Computed values

According to HSE06, a neutral Au-on-Nb antisite (site 2 of 7) in Nb13Au3 [Amm2] (32-atom cell, Nb-rich) (remark: doubtful: it includes the strain energy of another functional's geometry) has a defect formation energy of 0.33 eV.